Calculated properties

[HSE03] LiOH (space group R3m), -4.5% uniaxial strain along [0001], other dimensions held: calculated E_g^dir = 6.611 eV